formula, space group, case, theory, remark, result
intermetallic FeIr₃Ga₂, "P4/mmm, #123", -1% biaxial strain in the (110) plane, PBEsol, -, V/N 13.4 Å3/atom
Li2PbSnS2Se2, P2, -, HSE06, -, V/N 24.0 Å3/atom
gold zinc iodide AuZnI₃, "C2/m, #12", -, rev-vdW-DF2, doubtful: the cell's symmetry or starting geometry may have kept it from a lower structure, calculated minimum direct band gap 0.629 eV
rubidium lanthanum selenide RbLaSe₂, "R-3m, #166", -, WC, -, hole effective mass (harmonic mean over directions) 0.606 m_0
C₄H₁₀Se, "P2₁, #4", at 1 GPa, DD-r2SCANH, -, calculated bandgap 6.16 eV
tantalum nickel arsenide Ta₂NiAs, "P2₁/m, #11", +1% biaxial strain in the (100) plane, PBEsol+DMFT, -, largest long-lived d-shell local moment in the paramagnetic state 0.056 Bohr magnetons; maximum instantaneous local moment of a d shell 1.032 Bohr magnetons; quasi-particle mass in units of the bare band mass 1.095
VMoBr6, R-3, -, HSE06, -, highest spin moment of any atom 2.537 Bohr magnetons
intermetallic Ag₈Pd, "P-3m1, #164", -, SevenNet-l3i5 (machine-learned potential), -, V/N 17.7 Å3/atom